ordered GaAs0.5Sb0.5(11-20) (space group P3m1, no. 156), d_slab = 8.3 Å
functional: GGA-PBEsol
electron affinity (EA): 3.94 eV

TaPbSe2(11-20) (space group P-6m2, no. 187), d_slab = 3.5 Å
functional: r²SCAN
remark: doubtful
electronic density of states near the Fermi level (within about 0.2 eV): 0.432 states/eV per atom

Fe2CoPt3Ni2 (space group Fmm2)
functional: GGA-PBE
electronic density of states near the Fermi level (within about 0.4 eV): 0.926 states/eV per atom
spin polarisation near the Fermi level: -49.64 %
highest spin magnetic moment among all atomic sites: 2.890 μ_B

GeSi6C (space group Pm, no. 6), Sb on the Ge site, 1 in every 4 substituted
functional: GGA-PBEsol
substitution energy: 0.92 eV

CoAgAs4(0 1 0) (space group P2_1/c, no. 14), d_slab = 6.0 Å
functional: PET-OMat-S (machine-learned potential)
specific surface energy: 0.43 J m⁻²

TiPtSi2 (space group Pmn21), (100) surface, 7.1 Å film
functional: GGA-PBE
remark: doubtful: it includes the strain energy of another functional's geometry
specific surface energy: 1.77 J m⁻²

Co2Cu(0 0 1) (space group P2/m, no. 10), d_slab = 18.2 Å
functional: MACE-MPA-0 (machine-learned potential)
specific surface energy: 1.55 J m⁻²

ordered LiAl0.25Ga0.75C (space group P-43m, no. 215)
functional: GGA-PBEsol
mass per unit volume: 4.341 g cm⁻³
mean nearest-neighbour (NN) distance of aluminum for a coordination number of 4: 2.102 Å

PbS (space group P63mc), (11-20) surface, 8.2 Å film
functional: GGA-PBEsol
specific surface energy: 0.35 J m⁻²

ordered Sn0.125Si0.375Ge0.5 (space group R3m, no. 160)
functional: GGA-PBEsol
cell parameter a: 4.021 Å
lattice parameter c: 39.55 Å

Hf3ZnN (space group Cmcm, no. 63), neutral Zn interstitial, 30-site supercell
functional: LDA
electronic density of states near the Fermi level (within about 0.4 eV): 0.575 states/eV per atom

BN (space group P-6m2), sheet, 3 layers
functional: HSE06@PBE
electron affinity (EA): 0.86 eV
experiment: BN (cubic, F-43m): electron affinity -0.3 eV

ordered Cd0.2Zn0.8Se (space group I-4m2, no. 119)
functional: GGA-PBE
average volume per atom: 24.8 Å³/atom

In3Ga3As5Sb (space group P3m1), P substituting for As (site 1 of 5), 1 in 20
functional: HSE06
theoretical occupied-unoccupied gap: 0.000 eV

Si5C4Ge (space group Cm), neutral Cu interstitial, 30-atom cell
functional: r²SCAN
electronic density of states near the Fermi level (within about 0.4 eV): 0.066 states/eV per atom

TiVNb2O8 (space group C222, no. 21)
functional: SevenNet-l3i5 (machine-learned potential)
B_0: 126 GPa

TiSi (space group Cmmm), (010) surface, 12.5 Å film
functional: PW91
electronic density of states near the Fermi level (within about 0.2 eV): 0.682 states/eV per atom

GaAl3N4 (space group P3m1), neutral Al interstitial, 32-atom cell, from the pure elements
functional: GGA-PBE
remark: doubtful: it includes the strain energy of another functional's geometry
defect formation energy: 7.83 eV

HfVSe4 (space group P2/m, no. 10), ultrathin sheet, 1 monolayer
functional: PBE+D3(BJ)
E_form: -0.84 eV atom⁻¹

MgSi(0 1 0) (space group P-1, no. 2), d_slab = 17.3 Å
functional: RPBE
WF: 3.11 eV

Cs3BrI2 (space group Cmmm, no. 65)
functional: HSE06+D3(BJ)
theoretical largest spacing between adjacent energy levels near the Fermi level: 4.995 eV
theoretical occupied-unoccupied gap: 4.995 eV

Ge2SnSiO8 (space group Pmmm)
functional: GGA-PBE
remark: doubtful: it includes the strain energy of another functional's geometry
E_form: -1.75 eV atom⁻¹

polar orthorhombic zirconium(IV) oxide(1 0 0), d_slab = 5.3 Å
functional: optB88-vdW
electron affinity (EA): 3.64 eV
experiment: ZrO2 (phase not stated): electron affinity 2.5 eV

InBP2 (space group P3m1), (11-20) surface, 3.7 Å film
functional: PBE+D3(BJ)
theoretical E_g^dir: 0.906 eV